Simulation summary

According to r²SCAN+U, CaCu$_3$Al$_2$Os$_2$O$_{12}$ (Pn$\bar{3}$, #201) (no spin) has a bulk modulus of 229 GPa.

According to r2SCAN, Ba$_3$Sc$_2$Cr$_2$P$_2$O$_5$ (I4/mmm, #139) has a bulk modulus of 89 GPa.